r2SCAN meta-GGA gives ZrNi6Sn (P4/mmm) a computed fundamental gap including spin–orbit effects of 0.00 eV.
r2SCAN meta-GGA predicts that intermetallic LaIrInGa4 (#123) has a Fermi-level density of states of 0.30 per eV per atom.
r2SCAN+rVV10 predicts that RbKRuBr6 (rubidium potassium ruthenium bromide) (#5) has an energy above the ground-state hull of 112 meV/atom, a cohesive energy of 2.96 eV atom⁻¹ and a mass density of 3.54 g cm⁻³.
r2SCAN meta-GGA gives 193Ir Mössbauer spectroscopy of intermetallic Co2Rh9Ir (#123) an Ir IS vs. Ir metal of 0.67 mm/s.